According to DFT-PBEsol, BaLaSi4 (space group P6/mmm, no. 191) has a density of states within about 0.4 eV of the Fermi level of 0.574 states/eV per atom.
According to PBE+D3(BJ), an isolated sheet of ordered In0.5Ga0.5S (double layer, interlayer rotation 180°, S at the In top site) (remark: doubtful) has an electron affinity of 4.85 eV.
According to PBE+D3(BJ), an isolated sheet of In2S4Zn has an energy of formation of -0.59 eV per atom.
According to DFT-PBE, Sr2TiRuO6 (space group P4/mmm) (remark: doubtful) has a density of states within about 0.4 eV of the Fermi level of 0.351 states/eV per atom.
At the PBE+D3(BJ) level, an isolated sheet of HfSeTe (bilayer, parallel stacking, Te over Te) (remark: doubtful) shows a work function of 4.83 eV.
According to WC, ordered NiPdSi0.5Ge1.5 (space group Pm, no. 6) (2:2 superlattice) has a density of states within about 0.4 eV of the Fermi level of 0.315 states/eV per atom.
According to PBE+D3(BJ), an isolated sheet of Bi2S3 (bilayer, 0° twist, S over deeper-lying S) has an electron affinity of 5.31 eV.
At the DFT-r2SCAN level, ordered Hf0.5Zr0.5N (space group P-6m2, no. 187) shows a density of states within about 0.4 eV of the Fermi level of 0.242 states/eV per atom.